Formula  Space group  Method  Result
ScSe3Y  Pnma, No. 62  r2SCAN+rVV10  D_calc 5.14 g/cm³; E_hull (compound itself excluded from the hull) 6 meV per atom; cohesive energy of the solid 5.41 eV/atom
La6Si2Zn  P-62m, No. 189  revTPSS  atomic volume 28.2 Å^3/atom